First-principles data

Heusler Ni2HfGa by r2SCAN+rVV10 -> G 41 GPa, Young's modulus (Y) 116 GPa
Mn2TiO4 (P4322) by HSE -> net spin moment 0.00 Bohr magnetons per atom [lab value: Mn2TiO4 (spinel, Fd-3m): saturation moment per atom 0.0643 μB]
BaWN3 (P21/c) by r²SCAN -> calculated E_gap 1.73 eV
Ba2BiFeS5 (Pnma), neutral Bi vacancy, Bi-rich by r2SCAN+rVV10 -> formation energy E_f 2.81 eV
Nb12Al3C8 (P63/mcm), Vac_Al^0, Al-rich limit by r²SCAN -> formation energy E_f 2.88 eV
LiNiSnO4 (Imma), Vac_O^0, O-rich limit by r2SCANh -> formation energy E_f 2.10 eV
ZnMoTeO6 (P21212) by DD-RSH-CAM with spin-orbit coupling -> calculated lowest direct band-to-band transition energy minus band gap in DD-RSH-CAM 0.13 eV
Lu8CrGe3O20 (P1) by r²SCAN -> ρ 7.69 g/cm^3, decomposition energy ΔEd (compound minus competing phases) 31 meV atom⁻¹, cohesion energy 6.48 eV/atom